With HSE06, we obtain for a Fe-on-Ti substitution (FeTi) in anatase TiO₂ [I4₁/amd, #141] (charge -2, spin 2, about D2d symmetry, nucleus: Ti with 6 O at 1.83 to 2.00 Å, 3.75 Å from the atom with the most spin, mean of 4 alike) (remark: hardly checked against measurements for such a metal) an isotropic hyperfine parameter a for ⁴⁷Ti of -0.45 MHz and a ⁴⁷Ti anisotropic hyperfine coupling b (A∥ = a + 2b) of 0.18 MHz. With DD-PBE0 on HSE06 geometries, we obtain for Ti on Hf's site in HfZrO4 [Pc] (polar orthorhombic phase, Hf and Zr in alternate (001) planes, charge -2, spin 1, about C1 symmetry, nucleus: Ti with 7 O at 2.15 to 2.41 Å, part of the defect and with the most spin) (remark: transition-metal guests' couplings missed their lab check; much of the isotropic part may be the PAW potential's error; the orbital term is left out, and may be large) an isotropic hyperfine parameter a for ⁴⁷Ti of 39.5 MHz.